According to DFT-LDA, YAlGe (I4/mmm) has a density of states N(E) averaged over approximately EF ± 0.4 eV of 0.441 states/eV per atom.
At the DFT (PBEsol) level, the hexagonal intermetallic LaPt₂Ga(112̄0) surface (#194) (10.9 Å thick) shows a density of states N(E) averaged over approximately EF ± 0.2 eV of 0.486 states/eV per atom.
At the HSE06 hybrid DFT level, La_Sr in cubic strontium zirconium manganese oxide Sr₂ZrMnO₆ (#225) (1/8 substitution) (remark: not the ground state) shows a computed widest gap in the density of states around EF of 2.769 eV, a computed HOMO-LUMO energy gap ΔEHL of 0.000 eV, a net magnetic moment of the simulation cell (spin only) of 13 μB and a largest on-site spin moment of 3.147 μB.
According to HSE06 hybrid DFT, monoclinic HfTaSeTeS₂ (#6) has a computed E_gap of 0.00 eV.
At the HSE03 level, neutral V_Hf (next to 1 Cu and 7 Zn) in monoclinic intermetallic Hf₆CuZn₅ (#12) (24-site supercell) shows a density of states N(E) averaged over approximately EF ± 0.4 eV of 0.677 states/eV per atom.
According to PBEsol+DMFT, Hf3RhCo2 (Cmmm) has a computed E_gap of 0.00 eV.
At the r2SCAN meta-GGA level, neutral Cs_Rb in orthorhombic cesium rubidium gold phosphide CsRbAuP (#40) (32-site supercell) shows a computed widest gap in the density of states around EF of 1.146 eV and a computed HOMO-LUMO energy gap ΔEHL of 1.146 eV.
According to r2SCAN meta-GGA, monoclinic titanium nickel phosphide Ti₂NiP (#11) has a computed E_gap of 0.00 eV.
According to v2-sregTM, a neutral Al vacancy (8-fold site) in Sc4MoAl3 (I4/mmm) (32-atom cell) has a density of states N(E) averaged over approximately EF ± 0.4 eV of 0.679 states/eV per atom.
At the DFT (PBEsol) level, a (001) film of Nb2Cu (about 9 Å thick, with V for the outermost Nb) shows a ⟨dNN⟩ of 2.623 Å, a thickness between the outermost atoms of 6.721 Å and a distance from a substituted site to the nearest host atom in the film of 2.636 Å.
According to DFT (PBEsol), Sc substituting for Pt in orthorhombic PtSi (Pnma) (1 in 16) has a substitutional energy of 0.55 eV.
According to r2SCAN meta-GGA, orthorhombic intermetallic Zr₂PtPd (#31) has an atomic volume of 19.1 Å³/atom.
According to SOGGA, IrPTe (Pmn21) has an atomic volume of 18.7 Å³/atom.
According to optB88-vdW, tetragonal intermetallic TiNb₇ (#139) has a density of states N(E) averaged over approximately EF ± 0.4 eV of 1.509 states/eV per atom.
According to r2SCAN meta-GGA, neutral Nb_Mo in hexagonal titanium niobium molybdenum nitride TiNbMo₂N₄ (#187) (32 atoms per supercell, pure elements as reference) (remark: doubtful: it includes the strain energy of another functional's geometry) has a formation enthalpy of -1.25 eV.
At the PET-OMat-S (machine-learned potential) level, the cubic intermetallic ScTaRuFe(110) surface (#216) (8.7 Å thick) shows a γ_surf of 2.09 J/m2.
At the r²SCAN+D4+SOC level, Se_Te in trigonal In₃SbTe₂ (#164) (1/8 substitution) shows a substitutional energy of -0.21 eV.
At the MACE-MPA-0 (machine-learned potential) level, Ge_Al in monoclinic Ga₂AlAsSe₃ (#8) (1/6 substitution) shows a substitutional energy of 1.60 eV.
According to DFT-LDA, TiVNi2Si3Ge (C2/m) (remark: doubtful: it includes the strain energy of another functional's geometry) has a formation energy of -0.44 eV atom⁻¹.
According to DFT (PBEsol), monoclinic MgPb₃S₃Se (#8) has an atomic volume of 24.4 Å³/atom.
At the HSE06 hybrid DFT level, neutral Sr_Tl (site 2 of 2) in rhombohedral strontium thallium tin chloride SrTl₂SnCl₆ (#146) (30-site supercell) shows a mean outward relaxation of the nearest neighbours around the defect of -0.369 Å and a greatest distance moved by any host atom of 1.520 Å.
According to DFT (PBEsol), alpha-TeO2 (P41212) has a G_Hill of 29.04 GPa, a Hill-averaged Young's modulus of 71.48 GPa, a second-order elastic constant C11 of 58.65 GPa, a second-order elastic constant C12 of 43.34 GPa, a second-order elastic constant C13 of 20.53 GPa and a second-order elastic constant C33 of 117.2 GPa. In the lab, it shows a shear modulus of 18.99 GPa (tetragonal, 298 K, Hill average from single-crystal constants, ultrasonic pulse), a Young's modulus of 45 GPa, a C11 of 53.2 GPa (paratellurite, 298 K), a C12 of 51.55 GPa (tetragonal, single crystal, 298 K), a C13 of 21.2 GPa and a C33 of 105.8 GPa (tetragonal, single crystal, 298 K).
According to DFT (PBEsol), neutral V_Au in cubic titanium gold nitride Ti₃AuN (#221) (35 atoms per supercell, pure elements as reference) has a formation enthalpy of 4.26 eV.
At the SevenNet-l3i5 (machine-learned potential) level, the trigonal intermetallic Ru₃Pt₂Ni(112̄0) surface (#156) (5.4 Å thick) shows a γ_surf of 2.14 J/m2.